Simulation summary

Calculations on a film of cubic Al(100) on cubic YMg(100) with r2SCAN+rVV10 yield a work of separation per unit area of 2.32 J/m^2, a shortest interatomic distance across the interface of 2.83 Å and a work function of Al minus that of YMg of 1.36 eV.
Calculations on a film of rhombohedral IrF3(01-12) on orthorhombic LaRhO3(110) with r2SCAN+rVV10 yield a work of separation per unit area of 2.07 J/m^2, a shortest interatomic distance across the interface of 2.10 Å and an interface dipole Δ of 3.61 eV.
Calculations on P42/mnm IrO2(110) on P63/mmc Er(0001), fit 2 with r2SCAN+rVV10 yield a work of separation per unit area of 6.08 J/m^2, a shortest interatomic distance across the interface of 2.13 Å and a work function of IrO2 minus that of Er of 2.62 eV.
With r2SCAN+rVV10, we obtain for a film of tetragonal BiOI(001) on rhombohedral NaYS2(10-14) a work of separation per unit area of 0.352 J/m^2, a shortest interatomic distance across the interface of 3.29 Å and an interface dipole Δ of -0.304 eV.
With r2SCAN+rVV10, we obtain for a film of 4H SiC(11-20) on orthorhombic MgSiN2(010) a work of separation per unit area of 4.34 J/m^2, a shortest interatomic distance across the interface of 1.79 Å and an interface dipole Δ of 1.96 eV.
With r2SCAN+rVV10, we obtain for a film of cubic PbS(100) on cubic CrN(100) a work of separation per unit area of 1.01 J/m^2, a shortest interatomic distance across the interface of 2.70 Å and an interface dipole Δ of -0.609 eV.
Calculations on a film of monoclinic MoTe2(001) on cubic K2Se(111) with r2SCAN+rVV10 (remark: this method failed a lab check: work of separation) yield a work of separation per unit area of 0.244 J/m^2.
With r2SCAN+rVV10, we obtain for a film of hexagonal V2AlC(0001) on orthorhombic V2C(010) a work of separation per unit area of 5.20 J/m^2, a shortest interatomic distance across the interface of 2.05 Å and a work function of V2AlC minus that of V2C of 1.16 eV.
Calculations on a film of hexagonal Ti(0001) on cubic MgS(100) with r2SCAN+rVV10 (remark: this method failed a lab check: work of separation) yield a work of separation per unit area of 1.75 J/m^2.
Calculations on a film of cubic ZnSe2(100) on orthorhombic BaTiO3(100) with r2SCAN+rVV10 yield a work of separation per unit area of 0.476 J/m^2, a shortest interatomic distance across the interface of 2.76 Å and an interface dipole Δ of -0.279 eV.
With r2SCAN+rVV10, we obtain for a film of cubic Ir(111) on W(100) [Im-3m], fit 4 a work of separation per unit area of 6.11 J/m^2, a shortest interatomic distance across the interface of 2.55 Å and a work function of Ir minus that of W of 1.21 eV.
With r2SCAN+rVV10, we obtain for a film of orthorhombic CoB(001) on tetragonal WO3(001) (remark: this method failed a lab check: work of separation) a work of separation per unit area of 1.14 J/m^2.
With r2SCAN+rVV10, we obtain for a film of TaN(10-11) [P-62m] on tetragonal Ga2AsP(112) [zincblende (110)] (remark: this method failed a lab check: work of separation) a work of separation per unit area of 1.82 J/m^2.
Calculations on a film of cubic LiF(100) on cubic NiO(100) with r2SCAN+rVV10 yield a work of separation per unit area of 1.58 J/m^2, a shortest interatomic distance across the interface of 2.03 Å and an interface dipole Δ of -1.03 eV.
With r2SCAN+rVV10, we obtain for a film of hexagonal WN(0001) on trigonal Ta2C(0001), fit 3 a work of separation per unit area of 6.57 J/m^2, a shortest interatomic distance across the interface of 2.64 Å and a work function of WN minus that of Ta2C of 0.420 eV.
Calculations on a film of orthorhombic NiSb2(110) on cubic Ba2MgWO6(110) with r2SCAN+rVV10 (remark: this method failed a lab check: work of separation) yield a work of separation per unit area of 1.00 J/m^2.